Calculated properties

Zr6CN3 (space group #146), neutral N vacancy (V_N) (site 1 of 3), 30-atom cell, from the pure elements by MACE-MPA-0 (machine-learned potential) -> defect formation energy 3.64 eV
(110)-oriented fluorite-type CoSi2 surface (space group #225), 3.8 Å film by GGA-PBEsol -> surface energy 1.87 J/m²
Mo3WTe8, freestanding sheet by GGA-PBEsol -> mean distance to the nearest neighbour 2.729 Å, height between the outermost atoms 4.163 Å, lattice constant a 6.842 Å, lattice constant b 12.54 Å, mean distance from Mo to its 8 nearest neighbours 2.773 Å, mean distance from W to its 8 nearest neighbours 2.774 Å
ReSTe (space group F-43m), (110) surface, 8.8 Å film by GGA-PBEsol -> mean distance to the nearest neighbour 2.423 Å, distance between the film's outermost nuclei 7.609 Å, shortest distance between two atoms 2.227 Å
AlGa3As4 (space group #221) by r2SCAN meta-GGA -> density of states within about 0.4 eV of the Fermi level 0.467 states/eV per atom
SnSb2Te4 (space group R-3m), sheet, 1 layer by rVV10 -> electron affinity 4.48 eV
ZrTi3O8 (space group #3), neutral O vacancy (V_O) (site 1 of 4), 24-atom cell, from the pure elements by MACE-MPA-0 (machine-learned potential) -> defect formation energy 5.29 eV
SiGe3O8 (space group #71), substitutional B on the Ge site (B_Ge) (site 1 of 2), 11.1% B by GGA-PBEsol (remark: doubtful) -> net spin moment of the cell 0.289 μB, largest spin moment on one atom 0.084 μB